## bare W(110) surface, reaction CH3O3S* → CH3O2S* + O* at a full inhibitor layer of methanesulfonic acid (bound by MeSO3H → CH3SO3* + ½ H2; 6.1 per nm²), in-plane cell area 1.48 nm²
transition-state theory on optB88-vdW//r2SCAN+rVV10 results
remark: r2SCAN+rVV10 missed its lab check on layers' densities and losses; the products may lie far above their lowest places; with estimated vibrations
log10 of the backward rate constant (s⁻¹) at 250 °C: -7.4

## Si(100)-(2×1), with one H on each dimer atom, reaction MoO2(acac)2 → MoC10H14O5* + O* (MoO2(acac)2 = bis(acetylacetonato)dioxomolybdenum), 2.36 nm² cell, gas at 10 Pa
transition-state theory on optB88-vdW//r2SCAN+rVV10 results
remark: r2SCAN+rVV10 missed its lab check on sticking probabilities; other bonds change too
log10 of the backward rate constant (s⁻¹) at 250 °C: 0.2

## bare cubic-phase TaN(100) with a distortion, reaction MoO2(acac)2 → C10H13MoO6* + H* (by C-H scission, on the surface's metal atoms; MoO2(acac)2 = bis(acetylacetonato)dioxomolybdenum), 1.54 nm² surface unit cell, gas-phase pressure of 10 Pa
transition-state theory on r2SCAN+rVV10 results
remark: this method missed its lab check on sticking probabilities; crowded by its periodic images; its electronic state is in doubt; other bonds change too; the ideal slab's distortion is peculiar to this cell
log10 of the backward rate constant (s⁻¹) at 250 °C: 8.6

## bare Ru(10-10), reaction Ru(EtCp)2 → C14H17Ru* + H* (by C-H scission; Ru(EtCp)2 = bis(ethylcyclopentadienyl)ruthenium) at a full inhibitor layer of aniline (bound by aniline → C6H6N* + ½ H2; 3.3 per nm²), less one molecule per cell,, 0.92 nm² cell, gas at 10 Pa
transition-state theory on rev-vdW-DF2//r2SCAN+rVV10 results
remark: not checked against measurements; its electronic state is in doubt; r2SCAN+rVV10's magnetism here may be an artefact; with estimated vibrations
log10 of the backward rate constant (s⁻¹) at 250 °C: 7.5
log10 of the reactive sticking coefficient at 250 °C: 0.0